formula & symmetry & functional & result & measured \\
\hline
CuSe3Br & Pmna & HSEsol & orientation-averaged shear modulus G 12.5 GPa; Young's modulus of a randomly oriented polycrystal 31.6 GPa; aggregate Poisson's ratio 0.264; second-order elastic constant C11 75.6 GPa; second-order elastic constant C12 12.7 GPa; second-order elastic constant C13 21.5 GPa & - \\
Rb3Sb2Br9 & P-3m1, No. 164 & BLYP & calculated band gap 2.14 eV & optical gap = 2.48 eV \\